Calculations on GeSiS4 (space group I-4) with mBJ yield an electron effective mass of 1.29 mₑ.
Calculations on Y2AgGa (space group P4/mmm) (at 3 GPa) with DFT (PBEsol) yield a density of states within about 0.2 eV of the Fermi energy of 0.650 states/eV per atom and a mean carrier speed at the Fermi energy of 3.441 10⁵ m/s.
With rev-vdW-DF2, we obtain for Cu3GeO4 (space group C2/m) an average volume per atom of 12.4 A^3/atom.
With PET-OMat-S (machine-learned potential), we obtain for TiV2NbO8 (space group Pm) a B0 of 102 GPa.
With DFT (PBE), we obtain for AlAsIn₂P₂ (space group P3m1) (remark: without LO-TO splitting) a highest-frequency Γ mode without LO–TO splitting of 363 cm⁻¹.
Calculations on AgAuGa₂ (space group Fm3̄m) with r2SCAN meta-GGA yield a density of states within about 0.2 eV of the Fermi energy of 0.345 states/eV per atom and a mean carrier speed at the Fermi energy of 12.24 10⁵ m/s.
With PW91, we obtain for BaNi2P2O8 (space group R-3) (remark: doubtful) a hole effective mass (harmonic mean over directions) of 7.418 mₑ.
With DFT (PBEsol), we obtain for InN₂Sc (space group P3m1) a calculated direct band gap of 1.299 eV.